Simulation summary

a-SiO2 surface at a coverage of 4.1 OH/nm², band of the scissor of CH2 bonded to two C (one mode per cell) at the reacting site before the step O-H* + O-Ru(EtCp)* → (O)2Ru* + EtCpH (earlier: Ru(EtCp)(dmpd) binds at O-H and loses dmpd as Hdmpd; dmpd = 2,4-dimethylpentadienyl), cell covering 1.5 square nanometres by DFT-PBEsol (remark: not checked against measurements; one small patch, and a learned potential made the glass) → IR band intensity per simulation cell (electric field along the surface normal) 2.2 km/mol